hydroxylated α-cristobalite SiO2(101) (single silanols, 4.9 OH/nm²), band of the O-H stretch of hydrogen-bonded OH bonded to Ge (mixed with the O-H stretch of hydrogen-bonded OH bonded to Si; the lower in wavenumber of 2 such; one mode per cell) at the reacting site before the step Ge-O-H* + HfCl4 → Ge-O-HfCl3* + HCl (earlier: GeCl4 binds at O-H and loses Cl as HCl, then H2O replaces the grafted group's Cl with OH, releasing HCl (three times)), A_cell = 1.6 nm² | rev-vdW-DF2 (remark: not checked against measurements) | infrared intensity (per cell, field normal to the surface) 15 km/mol